DFT results

## Pt2Fe3LiO9(0001) surface [#193]
r2SCAN+U results
ionisation energy: 6.3 eV

## CdMg2Te3(010) surface [#9]
r2SCAN+rVV10 results
ionisation energy: 6.0 eV

## nickel ferrite(120) surface [#74]
r2SCAN+U results
ionisation energy: 5.5 eV

## rock-salt tin monosulfide(210) surface
r2SCAN+rVV10 results
ionisation energy: 4.4 eV
expt.: SnS (Pnma): ionisation energy = 4.71 eV (single crystal, 300 K, XPS)

## As2PoTe2(0001) surface [#166]
r2SCAN+D4 results
ionisation energy: 4.9 eV

## Zr3Al2P8O24F10(100) surface [#2]
r2SCAN+rVV10 results
ionisation energy: 8.4 eV

## NiCuGeO4(001) surface [#74]
r2SCAN+U results
ionisation energy: 6.8 eV

## Tl2RaGeTe4 [I-42m], (110) surface
r2SCAN meta-GGA results
ionisation energy: 4.6 eV

## C5H4(100) surface [#8]
r2SCAN+rVV10 results
ionisation energy: 4.1 eV

## MgAs2O6 [P-31m], (10-12) surface
r2SCAN+rVV10 results
ionisation energy: 7.7 eV

## Mn2SiO4 [Fddd], (111) surface
r2SCAN meta-GGA results
ionisation energy: 3.8 eV

## Mn2SiO5(001) surface [#15]
r2SCAN meta-GGA results
ionisation energy: 7.4 eV